{"formula": "triclinic ordered Si0.75Ge0.25O2", "sg": "P1", "xc": "MACE-MPA-0+D3(BJ) (machine-learned potential)", "remark": "doubtful", "energy of mixing ΔE_mix (reference states: SiO2 and GeO2, both in space group I-4) [meV/atom]": 9.640}